Fe4CoAl [P4/mmm] / PBEsol / computed band gap 0.00 eV
Na4OI2 [I4/mmm] / HSEsol / computed widest band gap in the vicinity of the Fermi level 3.589 eV / computed energy separation between the highest filled and lowest empty states 3.589 eV
S5 Se1 Te1 Zn7 [R3m, No. 160] / TPSSh / computed widest band gap in the vicinity of the Fermi level 1.049 eV / computed energy separation between the highest filled and lowest empty states 1.049 eV
Pb1 S1 Se1 Sn1(0 1 0) surface [Cm, No. 8], 6.3 Å film / r²SCAN / γ_surf 0.44 J m⁻²
Co1 Mo3 V4 [P4/mmm, No. 123], Hf(Mo) defect (8-fold site), 1 in 12 / PBEsol / average DOS within approximately ±0.4 eV of the Fermi level 0.997 states/eV per atom / spin polarisation of the electronic states near the Fermi level 7.03 % / max. atomic spin moment m_s 0.857 μB
Mo1 Se2 Te2 W1 [Pmm2, No. 25], Se(Te)⁰ defect (next to 3 W), 24-atom cell, from the pure elements / HSE06 (remark: doubtful: it includes the strain energy of another functional's geometry) / defect formation energy -0.70 eV
Sc4 Se3 Te1 [Pm3̄m, No. 221] / PET-OMat-S (machine-learned potential) / V/N 22.0 Å³ per atom
TiV2Ir [P42/mmc], neutral V-on-Ir antisite, 32-atom cell / N12 / average DOS within approximately ±0.4 eV of the Fermi level 0.981 states/eV per atom